formula, space group, system, experiment, method, remark, enthalpy of formation [eV/atom]
Ca3Zn, P4/mmm, -, -, SevenNet-l3i5 (machine-learned potential), -, -0.11
PdPtTe₂, P3̄m1, 3 + 3 superlattice, -, rev-vdW-DF2, doubtful: it includes the strain energy of another functional's geometry, -0.16
Lu₄Sb₂BiAs, R3̄m, 1 + 1 superlattice, -, r2SCAN meta-GGA, -, -1.25
HfTiO, P2/c, 2 + 2 superlattice, -, SevenNet-0 (machine-learned potential), -, -1.87
Hg₄SrBiAs, R3̄m, 2 + 2 superlattice, -, r2SCAN meta-GGA, -, -0.21
TaRh, Pmma, -, -, MACE-MPA-0 (machine-learned potential), -, -0.46
ScNbC₂, P6₃/mmc, -, -, r2SCAN meta-GGA, -, -0.69
HfZrCu₂Ga₂, P6̄m2, 2 + 2 superlattice, -, DFT (PBEsol), -, -0.45
Ba2NiPtRu2Ge4, P-4m2, 1 + 1 superlattice, -, AM05, doubtful: it includes the strain energy of another functional's geometry, -0.53
TaIrRhZn, I4̄m2, -, -, SCAN, doubtful: it includes the strain energy of another functional's geometry, -0.67
Ca₂CdZnSe₂S₂, Pmm2, 1 + 1 superlattice, -, r2SCAN meta-GGA, -, -1.40
LaAlY₂Ag₄, P4/mmm, 1 + 1 superlattice, -, PET-OMat-S (machine-learned potential), -, -0.21
TiPtSi, Pnma, -, -, DFT (PBEsol), -, -1.08
KNaCu2Te2, P-3m1, -, -, optB88-vdW, -, -0.55
AgGa3As2Se2, P-4m2, -, -, PBEsol+D3(BJ), doubtful: it includes the strain energy of another functional's geometry, -0.27
Nb₂RuPt₃, R3̄m, -, -, DFT (PBEsol), -, -0.21
AlGaTeSSe, Cc, 1 + 1 superlattice, -, DFT (PBEsol), -, -0.62
BaSrC₄, Cm, 1 + 1 superlattice, -, PET-OMat-S+D3(BJ) (machine-learned potential), -, 0.02
WPd₂Au, R3̄m, -, -, OFR2, doubtful: it includes the strain energy of another functional's geometry, -0.02
Th₂CuAgP₂O₂, P4̄m2, -, -, r2SCAN meta-GGA, -, -2.12
Cd3MgSe2S2, R3m, 2 + 2 superlattice, -, r2SCAN+D4, doubtful: it includes the strain energy of another functional's geometry, -0.97
W₄Ni, I4/m, -, -, PET-OMat-S (machine-learned potential), -, 0.20
CaMg2Se3, P-3m1, -, -, DFT (PBEsol), -, -1.51
Fe₂PtNi₃, P4/mmm, -, -, OFR2, doubtful: it includes the strain energy of another functional's geometry, -0.04
cubic BaSnO3, Pm-3m, -, -, RPA@r2SCAN, -, -2.53
YPtNiIn, P6₃mc, -, -, TPSS, doubtful: it includes the strain energy of another functional's geometry, -0.67
ZrTl3Cd3, R-3m, 1 + 1 superlattice, -, r2SCAN-L, doubtful: it includes the strain energy of another functional's geometry, 0.03
WPt, Pmma, -, -, RPA@r2SCAN, -, -0.26
SrNi₂GaSi, P4/nmm, -, -, optB88-vdW, doubtful: it includes the strain energy of another functional's geometry, -0.51
LaZnAlGaGe, P4mm, 2 + 2 superlattice, -, r2SCAN meta-GGA, -, -0.50
scheelite-type SrMoO4, I41/a, -, formation enthalpy -371.3 kcal/mol (298 K), MS-PBEl, doubtful: it includes the strain energy of another functional's geometry, -2.52
MoWPt₄Pd₄, P2/m, 1 + 1 superlattice, -, TPSS, doubtful: it includes the strain energy of another functional's geometry, -0.21